Simulation summary

Pd5In in P-62m (constrained to the Ag5In lattice) was studied in r²SCAN (remark: doubtful), where its ρab (phonon-limited, 300 K) equals 15.17 micro-ohm cm, its phonon-limited resistivity along the c axis at 300 K equals 22.94 micro-ohm cm, its electron-phonon coupling strength λ equals 0.257 and its average distance an electron travels between collisions at 300 K equals 10.26 nm.

LaLu2NO2 in P-3m1 was studied in r²SCAN, where its ρab (phonon-limited, 300 K) equals 13.45 micro-ohm cm, its phonon-limited resistivity along the c axis at 300 K equals 32.45 micro-ohm cm, its electron-phonon coupling strength λ equals 0.167 and its average distance an electron travels between collisions at 300 K equals 20.49 nm.